DFT results

Formula	Case	Theory	Remark	Result
amorphous HfO2 with 6.7 OH per nm²	reaction O-H* + HfCp(NMe2)3 → O-Hf(C5H5)(NMe2)2* + HNMe2 (HfCp(NMe2)3 = (cyclopentadienyl)tris(dimethylamido)hafnium) at a full inhibitor layer of ethanol (bound by EtOH + OH* → C2H5O* + H2O; 5.9 per nm²), 1.19 nm² cell	ωB97M-V//r²SCAN+rVV10	not checked against measurements; a surface atom is drawn up, over an unknown barrier; one patch of a glass that a learned potential made	reaction energy (from the separated reactants to the adsorbed products) 0.80 eV; reaction energy (from the separated reactants to the separated products) 0.51 eV
bare Ru(0001)	reaction Si(nPr)Cl3 → SiC3H7* + Cl* + Cl* + Cl* (Si(nPr)Cl3 = trichloro(propyl)silane), 1.01 nm² cell	RPBE//r²SCAN+rVV10	not checked against measurements	reaction energy (from the separated reactants to the adsorbed products, with the surface annealed) -2.16 eV
bare (111) face of copper	reaction CF3C2H4SH → C3H4F3S* + H* (by C-H scission), slab cell with a surface area of 0.88 nm²	optB88-vdW//r²SCAN+rVV10	not checked against measurements	reaction energy (from the separated reactants to the adsorbed products, with the surface annealed) -0.04 eV
HCOOH* + Br* → HCOO* + HBr* on Mo(110)	-	r²SCAN+rVV10//rev-vdW-DF2	not checked against measurements	reaction energy (each species adsorbed separately) 1.54 eV
transfer of one chlorine atom from adsorbed MoO(NH₂)Cl₂ to the Mo/N-terminated β-Mo₂N(001) surface to leave adsorbed MoO(NH₂)Cl	-	rev-vdW-DF2	this method puts whole depositions too far uphill	reaction energy (each species adsorbed separately) 0.27 eV
amorphous Si3N4 with 4.3 NH2 and 4.3 NH per nm²	reaction Ru(tmm)(CO)3 → Ru(tmm)(CO)2* + CO (Ru(tmm)(CO)3 = tricarbonyl(trimethylenemethane)ruthenium) at a full inhibitor layer of trichloro(propyl)silane (bound by Si(nPr)Cl3 + H* → SiC3H7Cl2* + HCl; 2.6 per nm²), less one molecule per cell,, 1.16 nm² cell	ωB97M-V//r²SCAN+rVV10	not checked against measurements; its edge-sharing tetrahedra may be unusually reactive; one patch of a glass that a learned potential made; the slab has a lower form	reaction energy (from the separated reactants to the adsorbed products) 1.03 eV; reaction energy (from the separated reactants to the separated products) 1.18 eV
bare (110) face of tungsten	reaction SiPh(OMe)3 → C9H13O3Si* + H* (by C-H scission; SiPh(OMe)3 = trimethoxy(phenyl)silane), slab cell with a surface area of 1.13 nm²	rev-vdW-DF2//r²SCAN+rVV10	not checked against measurements	reaction energy (from the separated reactants to the adsorbed products) -4.15 eV
bare TiN(100)	reaction HBpin → C6H12BO2* + H* (by C-H scission, with the H going to the surface's N; HBpin = pinacolborane), 1.16 nm² cell	RPBE//r²SCAN+rVV10	not checked against measurements	reaction energy (from the separated reactants to the adsorbed products) 1.53 eV